Calculated properties

beta-Ga2O3 [C2/m], Cl on O's site next to Li on Ga's site, charge -1, on the Ga site with 4 O at 1.84 to 1.87 Å and the O site with 3 Ga at 1.84 to 1.94 Å, atom: Cl with 1 Li at 2.28 Å, 2 Ga at 2.32 Å and 5 O at 2.90 to 2.95 Å, part of the defect
functional: HSE06 ΔSCF on r2SCAN geometries
remark: such values missed their lab check, which had only other elements
core-level Cl 2p binding-energy shift (relative to Cl on O's site at charge +1): -1.40 eV

non-crystalline In–Ga–Zn oxide with [In]:[Ga]:[Zn] = 1:2:1, In atom (bonded to 5 O at 2.05 to 2.28 Å), non-defective cell, melt-quench realization 5
functional: r2SCAN with semicore states
remark: such values missed their lab check, which had only other elements; a learned potential made the glass
quadrupole coupling C_Q of ¹¹⁵In: 109 MHz

amorphous In-Ga-Zn oxide (In:Ga:Zn = 1:3:6), H atom (neighbours Zn at 1.69 Å (which has 3 O), Zn at 1.69 Å (3 O); nearest O at 2.63 and 2.71 Å) at an O vacancy holding one H (charge +1; as H on metal; the missing O was bonded to 1 Ga and 3 Zn; nearest metals Zn at 1.8 Å, Zn at 1.8 Å, Zn at 2.7 Å, Zn at 2.9 Å and Ga at 2.9 Å)
functional: r²SCAN
remark: such values missed their lab check, which had only other elements; a learned potential made the glass; includes a lasting rearrangement of the glass
quadrupole coupling C_Q of ²H: 0.053 MHz
field-gradient asymmetry η: 0.59

titanium-doped ZrO$_{2}$ in the polar Pca2_1 phase, Ti on 12.5% of cation sites, (001) epitaxial film, biaxial strain of +2%, alloy modelled by one Zr$_{28}$Ti$_{4}$O$_{64}$ SQS, spatially uniform switching by oxygen transit through the metal planes, via Pbcm
functional: r2SCAN+rVV10
remark: this method missed its lab check; real films switch at far lower fields
intrinsic coercive field from the path's steepest slope (forward): 12.6 MV/cm
intrinsic coercive field from the path's steepest slope (backward): 12.8 MV/cm

CuAu-ordered GaAlAs2 [P-4m2], Re on Al's site, an ordered alloy
functional: HSE06
remark: spin-orbit coupling matters here, and is left out; less sure for a partly filled d or f shell
transition level above valence band (+1/0): 0.55 eV
transition level below conduction band (+1/0): 1.30 eV

fluorinated ($\bar{1}$11) face of monoclinic-phase HfO$_{2}$ carrying 18.3 fluorine atoms per square nanometer, In atom (bonded to 2 C, and to F of the surface) of intact adsorbed InMe3, adsorbed at an areal density of 0.76/nm²
functional: HSE06 ΔSCF on r2SCAN+rVV10 geometries
remark: not checked against measurements; the surface is metastable, as it has a lower form; partly dissociated, with a bond stretched by over 18%; at best metastable, as a reacted form is lower; a bond of the surface opens
core-level In 3d5/2 binding-energy shift (relative to In bonded to 3 C in gaseous InMe3): 1.78 eV

product complex of the gas-phase protolysis Ta((CH3)3CN)(N(CH3)2)3 + H2O2 → Ta((CH3)3CN)(N(CH3)2)2(OOH) + HN(CH3)2, calculated as a singlet
functional: ωB97X-D3(BJ)
Ta-N distance (bond that the reaction breaks): 2.38 Å
Ta-N Mayer bond order (bond that the reaction breaks): 0.34
H-O distance (bond that the reaction breaks): 2.66 Å
H-O Mayer bond order (bond that the reaction breaks): 0.00
Ta-O distance (bond that the reaction forms): 2.03 Å
Ta-O Mayer bond order (bond that the reaction forms): 1.09

amorphous SiO2 with 4.1 OH per nm², reaction O-H* + O-Ti(OEt)3* → (O)2Ti(OEt)2* + EtOH (later ligand exchange; following O-H* + Ti(OEt)4 → O-Ti(OEt)3* + EtOH; the grafted Ti is bonded to one O of the surface), 1.45 nm² cell
functional: HSE06-D3(BJ)//r2SCAN+rVV10
remark: may be largely strain; one patch of a glass that a learned potential made
calculated gap of the thin slab with its surface states (after the step, with any gaseous product gone): 5.66 eV
highest occupied level of the slab (after the step, with any gaseous product gone, relative to vacuum): -8.09 eV
lowest unoccupied level of the slab (after the step, with any gaseous product gone, relative to vacuum): -2.43 eV

wurtzite AlN [P63mc], K on Al's site, net spin 1 μB at charge -1 and 0 μB at charge -2
functional: HISS
remark: such values missed their lab check
emission width at 0 K (electron capture at charge -1): 0.56 eV
emission width at 0 K (hole capture at charge -2): 0.55 eV

Si–N bond cleavage by aqueous H$_{2}$F$_{3}$⁻ in the silicon nitride cluster model Si(NHSiH$_{3}$)(OH)$_{2}$-NHSiH$_{3}$, 3 additional explicit water molecules, 1 M etchant, associative mechanism
functional: LC-ωPBE-D3(BJ)/SMD//B3LYP-D4
remark: this method missed its lab check; ωB97M-V's Si-N barriers are far below those from measured etch rates
Gibbs energy barrier at 25 °C (largest rise from the reactants or any minimum reached first): 57.8 kJ/mol
log10 of the Eyring rate per bond in s⁻¹ (25 °C, 1 mol/L of etchant): 2.7

bare Si(111), with adatoms and rest atoms (2×2), C atom (bonded to 2 C and N) of intact adsorbed aniline, coverage 0.65 per nm²
functional: r2SCAN on r2SCAN+rVV10 geometries
remark: the real surface's full reconstruction is left out
Bader charge of C (ground state): 0.24 e
Bader charge of C (with the core hole, counting its charge): -0.80 e
adsorbate's gain of Bader electrons with the core hole (which overstates the charge transfer): 0.40

Ga substituting for As near the interface of Al$_{2}$O$_{3}$ with the cation-terminated In$_{0.5}$Ga$_{0.5}$As(001) surface, in In$_{0.5}$Ga$_{0.5}$As, 4.7 Å from Al$_{2}$O$_{3}$/In$_{0.5}$Ga$_{0.5}$As interface 2, lower cation-terminated In$_{0.5}$Ga$_{0.5}$As(001) face, site coordinated by 2 Ga and 2 In
functional: HSE06
remark: one site in one model; one charge is only metastable; not converged with the cell's size; this method missed its lab check; includes rebonding
vertical level above valence band of In0.5Ga0.5As (charge +1 to 0): 0.26 eV
relaxation energy after the vertical transition (charge +1 to 0): 0.28 eV
mass-weighted displacement ΔQ between the charge states (+1/0): 15.2 amu^½ Å

bare m-WO$_{3}$(001) surface, ligand transfer O* + Hacac → O-H* + acac*, which hands acac to a top W atom (originally bonded to 5 O), 1.08 nm^2 surface supercell
functional: r2SCAN+rVV10
remark: its electronic state is in doubt; the saddle covers only part of the step; the saddle may be that of another motion
zero-point correction to the activation barrier (from the adsorbed state): -0.07 eV
zero-point correction to the transition-state energy (relative to the separated reactants): -0.03 eV

monoclinic ZrO2 [P21/c], F on O's site next to interstitial F, charge +1, spin 1/2, on the O site with 3 Zr at a mean 2.09 Å, about C1 symmetry, nucleus: Zr with 7 O at 2.06 to 2.32 Å and 1 F at 2.18 Å, 2.24 Å from the atom with the most spin
functional: r2SCAN on HSE06 geometries
remark: the isotropic part lacks core polarization; in a test radical the isotropic part was over 25% off the all-electron value
axial ⁹¹Zr hyperfine coupling b (A∥ = a + 2b): -1.37 MHz

hexagonal lanthanum oxide, Cr substitutional on La (CrLa), net charge -1, spin quantum number 2, approx. C1 local symmetry
functional: r2SCAN on HSE06 geometries
net spin on all the Cr atoms: 3.68 electrons
net spin on all the La atoms: 0.07 electrons
net spin on all the O atoms: 0.25 electrons

single Pt adatom at a triangular-microfacet step edge (B step) on the (111) face of Pd
functional: transition-state theory on r2SCAN+rVV10 with PBEsol's prefactor
remark: this method missed its lab check on barriers; the adatom is metastable, as it's lower once it enters or rearranges the surface; the slab's magnetism may be an artefact; only a scale, as the barrier is under 3 kT
rate per path of hopping on the terrace (400 °C): 9.1e+10 s⁻¹

water attack on Si(SiH$_{3}$)$_{3}$-H (a cluster analogue of silicon) with Si–H bond rupture in aqueous media, associative pathway in pure water, 4 extra explicit H2O
functional: r2SCAN-D4/SMD//B3LYP-D4
remark: this method missed its lab check
Gibbs energy barrier at 25 °C (largest rise from the reactants or any minimum reached first): 111.1 kJ/mol
log10 of the Eyring rate per bond in s⁻¹ (25 °C, in pure water): -6.7

gas-phase reaction Ru(dmbd)(CO)2 + C6H5OH → RuH(OC6H5)(dmbd)(CO)2, second reactant: a molecular model of a phenolic hydroxyl; surface modeled: an oxidised carbon mask, or a resist; dmbd: 2,3-dimethylbutadiene
functional: ωB97M-V//ωB97X-D3(BJ)
remark: not checked against measurements
reaction enthalpy at 298 K: -35.5 kJ/mol
Gibbs energy of reaction at 100 °C and 1 bar: 37.7 kJ/mol
Gibbs energy of reaction at 200 °C and 1 bar: 57.7 kJ/mol
Gibbs energy of reaction at 300 °C and 1 bar: 77.6 kJ/mol
Gibbs energy of reaction at 400 °C and 1 bar: 97.3 kJ/mol

the reaction Al(CH3CH(CH2)CH3)2Cl* → Al(CH3CH(CH2)CH3)2* + Cl* on Al-terminated NiAl(100)
functional: optB88-vdW//rev-vdW-DF2
remark: this method puts whole depositions too far uphill
reaction energy (each species adsorbed separately): -0.14 eV

gaseous InMe(OEt), name: ethoxo(methyl)indium
functional: G0W0@ωB97X-D3(BJ)//ωB97X-D3(BJ)
remark: not checked against measurements
binding energy of occupied level 1 (counted from the highest, with levels of like energy grouped): 7.6 eV
binding energy of occupied level 2 (counted from the highest, with levels of like energy grouped): 9.4 eV
binding energy of occupied level 3 (counted from the highest, with levels of like energy grouped): 9.5 eV
binding energy of occupied level 4 (counted from the highest, with levels of like energy grouped): 10.0 eV
binding energy of occupied level 5 (counted from the highest, with levels of like energy grouped): 11.0 eV
binding energy of occupied level 6 (counted from the highest, with levels of like energy grouped): 11.7 eV

a-In-Zn-O (cation ratio In:Zn = 2:1), Zn atom (bonded to 3 O; to 4 O without the defect; 3.73 Å from the defect) at interstitial H (charge -1; as a hydroxyl; nearest metals In at 2.4 Å, In at 2.7 Å, In at 2.7 Å, In at 2.8 Å and Zn at 2.8 Å)
functional: HSE06 on r2SCAN geometries
remark: such values missed their lab check; a learned potential made the glass; the structure isn't a minimum in HSE06; it may ionize in a larger cell; metals trap two of the electrons, and in HSE06 such forms are almost never as stable as charge +1
quadrupole coupling C_Q of ⁶⁷Zn: 13.3 MHz

monoclinic Hf$_{0.75}$Zr$_{0.25}$O$_{2}$, space group P21/c, with Ti substituted on 3.12% of the cation sublattice, σ = 0, single SQS configuration, Hf$_{23}$Zr$_{8}$TiO$_{64}$
functional: HSE06
remark: not checked against measurements
shortest edge of the pseudocubic cell: 5.123 Å
middle edge of the pseudocubic cell: 5.170 Å
longest edge of the pseudocubic cell: 5.303 Å

Al(C2H5)2(acac) adsorbed on Al/Cu-terminated η2-CuAl(001) (axes b < c < a), acac: acetylacetonate
functional: detailed balance with unit sticking on rev-vdW-DF2
remark: this method missed its lab check on binding energies
log10 of the desorption rate constant in s⁻¹ (200 °C): -3.3
log10 of the desorption rate constant in s⁻¹ (300 °C): 0.9
log10 of the desorption rate constant in s⁻¹ (400 °C): 3.8

gaseous Ru(Me-amd)2, name: bis(N,N'-dimethylacetamidinato)ruthenium
functional: binary-encounter-Bethe (BEB) theory on G0W0 levels//ωB97X-D3(BJ)
remark: not checked against measurements
total electron-impact ionization cross section at 50 eV: 39.1 Å²
total electron-impact ionization cross section at 70 eV: 41.0 Å²
total electron-impact ionization cross section at 100 eV: 39.7 Å²
total electron-impact ionization cross section at 200 eV: 31.5 Å²
total electron-impact ionization cross section at 500 eV: 18.5 Å²
total electron-impact ionization cross section at 1000 eV: 11.2 Å²

aqueous etching of the Hf–O linkage of the cluster Hf(OH)$_{3}$-OY(OH)$_{2}$(H$_{2}$O), a model of doped or mixed HfO$_{2}$, by HF, plus 3 explicit H2O, etchant conc. 1 M, route beginning with attachment of the incoming group to the metal
functional: ωB97M-V/C-PCM//B3LYP-D4
remark: this method missed its lab check; a structure keeps a stray imaginary mode; includes the metal's uptake of water; the metal may hold too few waters; forms with a further bridge, which can be much lower, were left out
Gibbs energy of the intermediate relative to the separated reactants (with the bond whole and a new group other than water on the metal, 25 °C): -206.3 kJ/mol

near-interfacial oxygen vacancy in the Si$_{2}$N$_{2}$O/Si(001) system, at a depth of 1.8 Å in amorphous Si$_{2}$N$_{2}$O from interface 2, 2-fold coordinated by Si
functional: HSE06
remark: one site in one model; one charge is only metastable; the defect moves or rebonds away from this site; its rebonding leaves an atom further out short of a bond; this method missed its lab check
transition level above valence band of Si (+2/+1): -0.76 eV
transition level below conduction band of Si (+2/+1): 1.88 eV
transition level above valence band of amorphous Si2N2O (+2/+1): 0.96 eV
transition level below conduction band of amorphous Si2N2O (+2/+1): 4.05 eV

BiSbTe$_{3}$ [P2/m], N substitutional on Te (NTe), ordered alloy, site 2n, 1 × Sb + 2 × Bi at ⟨d⟩ = 3.04 Å
functional: HSE06 + a hydrogenic model with r2SCAN's band mass
remark: an unsure finite-size correction; spin-orbit coupling matters here, and is left out; this method missed its lab check
transition level above valence band (0/-1): 0.00 eV
transition level below conduction band (0/-1): 0.63 eV

Si on Hf's site near the interface of Hf0.5Zr0.5O2/SiO2 on Si(001), 0.8 Å into the amorphous SiO2 from interface 2, the first interface of SiO2 with Hf0.5Zr0.5O2, at a site bonded to 5 O
functional: HSE06
remark: one site in one model; includes a wider rearrangement of the stack; not converged with the cell's size; this method missed its lab check
effective correlation energy U (charge -1): -1.72 eV

Al(CH$_{3}$)Cl$_{2}$(ads) → Al(CH$_{3}$)Cl(ads) + Cl(ads) on the Rh(100) surface
functional: r2SCAN+rVV10//rev-vdW-DF2
remark: this method puts whole depositions too far uphill
reaction energy (each species adsorbed separately): -0.51 eV

niobium phosphide [I4$_{1}$md], freestanding 0.67-nm-thick (100)-oriented thin film, slab of 4 atomic layers, ordered H adlayer (2.6 atoms/nm²) on the top surface, 300 K, transport along [001]
functional: PBEsol + non-self-consistent spin-orbit coupling on rescaled r2SCAN geometries
remark: not checked against measurements
ballistic conductance per width (Fermi level shifted by -0.2 eV): 1.03 G₀/nm
ballistic conductance per width (Fermi level shifted by -0.1 eV): 1.76 G₀/nm
ballistic conductance per width (Fermi level shifted by +0.1 eV): 2.75 G₀/nm
ballistic conductance per width (Fermi level shifted by +0.2 eV): 1.82 G₀/nm

rutile tin dioxide [P4$_{2}$/mnm], N substitutional on O complexed with an In substitutional on Sn (NO–InSn), charge +4, C1 symmetry, local vibrational mode: the 2nd highest of 4, mainly a stretch of O-N
functional: RPBE at r2SCAN's lattice
remark: its lab check passed, but had no case like this
harmonic wavenumber: 1129 cm-1

zinc-blende GaAs [F-43m], Ga on As's site next to S on As's site, charge 0, spin 1/2, about C1 symmetry, nucleus: As with 4 Ga at 2.45 to 2.49 Å, 3.94 Å from the atom with the most spin
functional: DD-PBE0 on HSE06 geometries
remark: sensitive to the k-mesh; the sign means little, as η is near 1
quadrupole coupling eQVzz/h of ⁷⁵As: -18.7 MHz